crystal  symmetry  case  theory  remark  E_surf [J/m²]
Hg2SnCdSe4(0 1 0)  Pmn2_1  15.0 Å film  PBEsol  -  0.17
NiTaSi(11-20)  R-3m  3.9 Å film  PBEsol  -  2.18
MgMnRhPt  F-43m  (110) surface, 4.3 Å film  r2SCAN  doubtful: it includes the strain energy of another functional's geometry  1.70
CuMg2(0 1 0)  Fddd  6.7 Å film  PBEsol  -  1.11
α-AlCuBr4(1 0 1)  -  15.0 Å film  GAM  doubtful: it includes the strain energy of another functional's geometry  0.07
InPd2SrSi(1 0 0)  P4/nmm  8.7 Å film  r2SCAN  -  0.94
Ca2AgIn  Pmma  (001) surface, 10.5 Å film  HSE06  doubtful: it includes the strain energy of another functional's geometry  0.69
PtGeS(1 0 0)  Pca2_1  8.8 Å film  MACE-MPA-0 (machine-learned potential)  -  0.84